Computed values

compound	space group	system	theory	remark	result
N7Sc5Y2	R-3m	under biaxial strain of -2.25% in the (0001) plane	r2SCAN	-	E_strain 19.18 meV per atom; half-trace of the in-plane stress tensor (compression negative) -11.10 GPa
GeMoSi7W3	Imm2	under biaxial strain of +2.4% in the (001) plane	PET-OMat-S (machine-learned potential)	-	E_strain 20.74 meV per atom; half-trace of the in-plane stress tensor (compression negative) 9.740 GPa
cubic perovskite BaO3Ru	Pm-3m	sheared by +2.25% between the [110] and [001] axes	PBE	doubtful	E_strain 1.843 meV per atom; shearing stress (τ) 1.940 GPa
Ga2Mn3N2V3	P-4m2	under biaxial strain of -1.5% in the (110) plane	MACE-MPA-0 (machine-learned potential)	-	E_strain 4.554 meV per atom; half-trace of the in-plane stress tensor (compression negative) -4.096 GPa
GeO4Si	P21212	under biaxial strain of +2.4% in the (100) plane	rigid-ion Morse (force field)	-	E_strain 17.53 meV per atom; half-trace of the in-plane stress tensor (compression negative) 12.65 GPa
CdMnO6Ti2	R3	sheared by +1.2% between the [11-20] and [0001] axes	SevenNet-0 (machine-learned potential)	-	E_strain 0.173 meV per atom; shearing stress (τ) 0.398 GPa
La3O6Y	Pm	under biaxial strain of -1.5% in the (001) plane	r2SCAN	-	E_strain 2.719 meV per atom; half-trace of the in-plane stress tensor (compression negative) -1.751 GPa
SiO2	P6222	-4.5% uniaxial strain along [1-100]	Tersoff (force field)	-	E_strain 7.373 meV per atom; axial stress under uniaxial loading (tensile positive) -3.465 GPa